Simulation summary

Q: What does r2SCAN with HSE06 band edges give for N on O's site in NaSn2(PO4)3 (R-3c) (site 36f at 0.02 0.21 0.19)?
A: The unpaired electron number in the q = +1 state is 2, the unpaired electron number in the q = 0 state is 1 and the unpaired electron number in the q = -1 state is 0.00.

Q: What does r2SCAN with HSE06 band edges give for Si on As's site in Zn2As2O7 (C2/c) (site 8f at 0.24 0.02 0.54) (remark: further charges may be stable)?
A: The unpaired electron number in the q = 0 state is 1 and the unpaired electron number in the q = -1 state is 0.00.

Task: estimate the r2SCAN with HSE06 band edges result for a N-on-O antisite defect (NO) in Zr2ON2 (P1, No. 1) (at (0.29, 0.3, 0.82), Wyckoff 1a) (remark: further charges may be stable).
Answer: unpaired electron number in the q = 0 state 1 and unpaired electron number in the q = -1 state 0.00

Task: estimate the r2SCAN+rVV10 with HSE06 band edges result for N at the O position (NO) in In2MoO10Te2 (P2_1/c, No. 14) (4e Wyckoff site, (x, y, z) = (0.08, 0.05, 0.33)).
Answer: unpaired electron number in the q = +1 state 0.00, unpaired electron number in the q = 0 state 1 and unpaired electron number in the q = -1 state 0.00

Task: estimate the r2SCAN with HSE06 band edges result for an Y vacancy (VY) in YPS4 (I4_1/acd, No. 142) (at (0, 0.25, 0.38), Wyckoff 8a) (remark: further charges may be stable).
Answer: unpaired electron number in the q = +1 state 0.00, unpaired electron number in the q = -1 state 0.00, unpaired electron number in the q = -2 state 1 and unpaired electron number in the q = -3 state 0.00

Q: What does r2SCAN with HSE06 band edges give for a Mg vacancy (VMg) in alpha-MgSO4 (remark: further charges may be stable)?
A: The unpaired electron number in the q = -1 state is 1 and the unpaired electron number in the q = -2 state is 0.00.

Task: estimate the r2SCAN with HSE06 band edges result for Al vacancy in CaAl4O7 (C2/c) (site 8f at 0.12 0.44 0.74).
Answer: unpaired electron number in the q = +2 state 1, unpaired electron number in the q = +1 state 0.00, unpaired electron number in the q = 0 state 1, unpaired electron number in the q = -1 state 0.00, unpaired electron number in the q = -2 state 1 and unpaired electron number in the q = -3 state 0.00

Task: estimate the r2SCAN with HSE06 band edges result for Y on Ba's site in Ba2LaTaO6 (C2/m) (remark: further charges may be stable).
Answer: unpaired electron number in the q = +1 state 0.00 and unpaired electron number in the q = 0 state 1

Task: estimate the r2SCAN with HSE06 band edges result for C at the O position (CO) in Nb3LiO8 (Cmcm, No. 63) (4c site (0, 0.79, 0.25)).
Answer: unpaired electron number in the q = +4 state 0.00, unpaired electron number in the q = +3 state 1, unpaired electron number in the q = +2 state 0.00 and unpaired electron number in the q = -2 state 0.00

Q: What does r2SCAN with HSE06 band edges give for a Ga vacancy (VGa) in ordered GaAs0.75P0.25 (P-43m, No. 215)?
A: The unpaired electron number in the q = +3 state is 0.00, the unpaired electron number in the q = +1 state is 0.00, the unpaired electron number in the q = -2 state is 1 and the unpaired electron number in the q = -3 state is 0.00.

Task: estimate the r2SCAN with HSE06 band edges result for a Se vacancy (VSe) in ZnMg2Se2S (Cmc2_1, No. 36).
Answer: unpaired electron number in the q = +2 state 0.00, unpaired electron number in the q = 0 state 0.00 and unpaired electron number in the q = -1 state 1

Q: What does r2SCAN+rVV10 with HSE06 band edges give for a Li vacancy (VLi) in YCaLiBr6 (P-31c, No. 163) (remark: further charges may be stable)?
A: The unpaired electron number in the q = 0 state is 1 and the unpaired electron number in the q = -1 state is 0.00.